DFT results

With r2SCAN, we obtain for a gallium-for-germanium substitution in zirconium copper germanide ZrCuGe in I4/mmm, No. 139 (10% Ga) a density of states within about 0.4 eV of the Fermi energy of 0.359 states/eV per atom.
Calculations on a gallium-for-nickel substitution (site 5 of 5) in intermetallic MnFe₂Pt₂Ni₅ in P4mm, No. 99 (20% Ga) with LDA yield a density of states within about 0.4 eV of the Fermi energy of 1.186 states/eV per atom, a spin polarisation near the Fermi level of -15.70 %, a net spin magnetic moment per cell of 9.399 μ_B and a maximum atom-resolved spin moment of 2.536 μ_B.
Calculations on La5Cu2Bi in I4/mcm with r2SCAN yield a density of states within about 0.4 eV of the Fermi energy of 1.118 states/eV per atom.
Calculations on a neutral boron interstitial defect in Mg₃Y₃AuAgCu in P3, No. 143 (27-atom cell) with r2SCAN yield a density of states within about 0.4 eV of the Fermi energy of 0.694 states/eV per atom.
With AM05, we obtain for a scandium-for-calcium substitution in intermetallic CaLaCd₂ in Fm-3m, No. 225 (25% Sc) a density of states within about 0.4 eV of the Fermi energy of 0.801 states/eV per atom.
With WC, we obtain for a neutral Al-on-Ni antisite (next to 3 Al, 4 Hf and 4 Ni) in Hf2Ni3CuAl2 in P3m1 (32-atom cell) a density of states within about 0.4 eV of the Fermi energy of 0.498 states/eV per atom.
With optB88-vdW, we obtain for a copper-for-cobalt substitution (site 1 of 2) in intermetallic Ti₆Co₇Al₁₆ in Fm-3m, No. 225 (1 in 7) a density of states within about 0.4 eV of the Fermi energy of 0.614 states/eV per atom.
Calculations on a neutral arsenic monovacancy (site 1 of 3) in Y₆PAs₅ in C2/m, No. 12 (36-atom cell) with TM yield a density of states within about 0.4 eV of the Fermi energy of 0.208 states/eV per atom.
With LDA, we obtain for nickel monoboride in Cmcm, No. 63 a density of states within about 0.4 eV of the Fermi energy of 0.318 states/eV per atom.
With HSE06, we obtain for a neutral oxygen monovacancy (2-fold site) in iron bismuth oxide FeBiO₄ in I4₁md, No. 109 (36-atom cell) (remark: doubtful: the cells may be in different spin or electronic states, so their differences needn't come from the stated change) a density of states within about 0.4 eV of the Fermi energy of 0.048 states/eV per atom, a spin polarisation near the Fermi level of -64.20 %, a net spin magnetic moment per cell of 20.04 μ_B and a maximum atom-resolved spin moment of 3.914 μ_B.
With r2SCAN, we obtain for a silicon-for-gallium substitution (site 2 of 3) in intermetallic Ba₂PtPd₃Ga₄ in C222, No. 21 (1 in 12) a density of states within about 0.4 eV of the Fermi energy of 0.499 states/eV per atom.
With MS-B86bl, we obtain for Hf3W3C4Si2 in P3m1 a density of states within about 0.4 eV of the Fermi energy of 0.412 states/eV per atom.
With r2SCAN, we obtain for Sn₄Cd₂Te₅S in Cmmm, No. 65 a density of states within about 0.4 eV of the Fermi energy of 0.154 states/eV per atom.
Calculations on intermetallic W₇Ni₆ in R-3m, No. 166 with vdW-DF-cx yield a density of states within about 0.4 eV of the Fermi energy of 0.964 states/eV per atom.
With rev-vdW-DF2, we obtain for Pd substituting for Rh (site 2 of 2) in La8Rh5Ag in I-4 (1 in 10) a density of states within about 0.4 eV of the Fermi energy of 0.690 states/eV per atom.
Calculations on neutral magnesium on the germanium site (4-fold site) in strontium magnesium indium germanide Sr₂Mg₄InGe₃ in P-4m2, No. 115 (30-atom cell) with r2SCAN+D3(BJ) yield a density of states within about 0.4 eV of the Fermi energy of 0.229 states/eV per atom.